DFT results

At the r2SCAN meta-GGA level, monoclinic ordered W<sub>0.25</sub>Mo<sub>0.75</sub> (P2/m) (+0.75% uniaxial strain parallel to [001]) shows a density of electronic states g(E) within roughly 0.2 eV on either side of the Fermi level of 0.529 states/eV per atom, a mean carrier speed at the Fermi energy of 7.537 10⁵ m/s, a strain energy E<sub>s</sub> of 0.930 meV atom⁻¹ and a uniaxial stress (tension positive) of 2.637 GPa.